1. HfMg3N6Ti2 (space group C2/m), (010) slab, film 13.8 angstroms in thickness: HSEsol (remark: doubtful: it includes the strain energy of another functional's geometry) surface energy γ 2.74 J/m²
2. Hf4FePt (space group P4/mcc): DFT (PBEsol) density of states within about 0.4 eV of the Fermi energy 1.071 states/eV per atom, Hill shear modulus 40.74 GPa, isotropic Young's modulus in the Voigt–Reuss–Hill (VRH) scheme 111.9 GPa, C11 207.4 GPa, C12 168.5 GPa, C13 86.23 GPa